DFT results

According to PW91, the (001) face of fcc indium (thickness t = 16.8 Å) (remark: doubtful) has a DOS within ~0.2 eV of EF of 0.559 states/eV per atom.

At the RPBE level, the (100) face of SnCuAg2 (space group Pmmn) (thickness t = 9.4 Å) shows a DOS within ~0.2 eV of EF of 0.301 states/eV per atom.

According to RPBE, NiFeB2 (space group Pmn2_1) (remark: doubtful) has a DOS within ~0.2 eV of EF of 0.289 states/eV per atom.

At the DFT (PBE) level, a (0001)-cut slab of iron (thickness ≈ 10 Å) (remark: doubtful) shows a DOS within ~0.2 eV of EF of 1.652 states/eV per atom.

According to optB86b-vdW, a (001)-cut slab of cadmium metal (thickness ≈ 11 Å) has a DOS within ~0.2 eV of EF of 0.409 states/eV per atom.

According to DFT (PBEsol), NiRu (space group P4/mmm) has a DOS within ~0.2 eV of EF of 1.321 states/eV per atom and an average Fermi velocity of 3.864 10⁵ m/s.

According to r2SCAN+rVV10, the (001) face of SnNi (space group Pnma) (thickness t = 8.7 Å) has a DOS within ~0.2 eV of EF of 0.629 states/eV per atom.

At the DFT (PBEsol) level, the (11-20) face of PtSeTe (space group P3m1) (thickness t = 5.9 Å) shows a DOS within ~0.2 eV of EF of 0.340 states/eV per atom.